{"formula": "Fr2LiF3", "sg": "C2/m", "xc": "r²SCAN", "Eg (r2SCAN, no SOC) [eV]": 5.96}